DFT results

* Mg$_{2}$LaYPd$_{2}$Si$_{4}$ (C222, #21): WC (remark: doubtful: it includes the strain energy of another functional's geometry) mixing enthalpy with respect to I$\bar{4}$m2 MgLaPdSi$_{2}$ and I$\bar{4}$m2 MgYPdSi$_{2}$ 8.418 meV atom⁻¹